Simulation summary

- C center in Al17Ga29B2N48 at −1.5% lattice strain: HSE (32% exact exchange) formation energy ΔEf from strain-free parent binaries 105 meV per cation
- O center in Al12Ga36N48 at +1% lattice strain: HSE (32% exact exchange) formation energy ΔEf from strain-free parent binaries 2 meV per cation
- Al24Ga24N48 containing sulfur as an impurity: HSE (32% exact exchange) formation energy ΔEf from strain-free parent binaries 11 meV per cation
- C in Al14Ga31In3N48 at −0.8% strain: HSE (32% exact exchange) formation energy ΔEf from strain-free parent binaries 47 meV per cation
- C center in Al16Ga30B2N48 at −1.5% lattice strain: HSE (32% exact exchange) formation energy ΔEf from strain-free parent binaries 104 meV per cation
- Se in Al31Ga16B1N48 at −1% strain: HSE (32% exact exchange) formation energy ΔEf from strain-free parent binaries 59 meV per cation
- Al43In5N48 containing sulfur as an impurity: HSE (32% exact exchange) formation energy ΔEf from strain-free parent binaries 57 meV per cation
- S center in Al32Ga16N48 at −1% lattice strain: HSE (32% exact exchange) formation energy ΔEf from strain-free parent binaries 25 meV per cation